First-principles data

## Y2TiSiO7 (Pm)
r2SCAN results
net moment: 0.00 μB per atom